Calculated properties

Compound	Symmetry	Method	Magnetic moment [Bohr magnetons per atom]
defect chalcopyrite cadmium gallium selenide	-	r2SCAN meta-GGA	0.00
Ga3O3(AsO4)	No. 160	r2SCAN+rVV10	0.00
Fe3Pt2	No. 139	r2SCAN meta-GGA	2.03
LaPtO3	No. 14	r2SCAN meta-GGA	0.00